Computed values

Task: estimate the PBE0-D3(BJ)/SMD//B3LYP-D4 result for H2PO4⁻-assisted hydrolysis of the Si–O bond in Si(OSiH3)2(OH)-OSiH3 (SiO2 cluster model) in aqueous solution (explicit solvation by 3 further H2O, 1 mol dm⁻³ etchant, by an associative mechanism) (remark: this method missed its lab check; in ωB97M-V/SMD it lies below a neighboring minimum, so is no barrier from that side).
Answer: ΔG(TS3, H transfer) vs. separated reactants at 25 °C 52.8 kJ mol⁻¹ and G_rel of the 4th TS (Si–O bond-breaking step, 25 °C, separated reactants as reference) 56.0 kJ mol⁻¹

Q: What does PBE0-D4//rev-vdW-DF2 give for Ir4F20(cr) (hypothetical P21/c molecular crystal with 2 formula units in the primitive cell, packing taken from the Rh analog) (remark: the same calculation in rev-vdW-DF2 missed its lab check on differences between like compounds; melting and decomposition are ignored; the crystal's vibrations may need more k-points)?
A: The log₁₀(P_sat/Pa) at 25 °C is 0.4, the log₁₀(P_sat/Pa) at 50 °C is 1.8, the log₁₀(P_sat/Pa) at 100 °C is 4.0, the log₁₀(P_sat/Pa) at 150 °C is 5.7 and the temperature at which the vapour pressure of the solid reaches 1 Torr is 330 K.

Task: estimate the r2SCAN result for an O atom (neighbours Zn at 1.91 Å (which has 4 O), Zn at 1.99 Å (3 O), In at 2.10 Å (6 O), Zn at 2.13 Å (5 O); 2.97 Å from the defect) at interstitial H (charge -1; as H on metal; nearest metals Zn at 1.6 Å, Zn at 1.7 Å, Ga at 2.8 Å, Zn at 3.3 Å and Ga at 3.3 Å) in amorphous 2:1:2 indium-gallium-zinc oxide (remark: not checked against measurements; a learned potential made the glass; usually not the lowest form at this charge; without the cell's charged background, about 0.2 eV higher per unit of positive charge; with the core hole its sign may differ).
Answer: initial-state O 1s core-level binding energy shift relative to the O average in the defect-free film 0.08 eV and initial-state O 1s core-level binding energy shift relative to the same atom in the defect-free structure 0.21 eV

Q: What does r²SCAN+rVV10 give for one Ne atom in amorphous hydrogenated silicon carbide (a-SiC:H) containing 42 at.% hydrogen (Si40C44H60 model) (at the TS, bottleneck of one cell, d(center–nearest atom) = 1.37 Å in the unperturbed host, guest–host d_min = 2.03 Å for Ne···H) (remark: the glass is a bond-switching model)?
A: The net Bader charge of the neon atom is -0.04 e, the maximum displacement magnitude among the glass matrix atoms is 1.05 Å and the glass strain energy is 0.14 eV.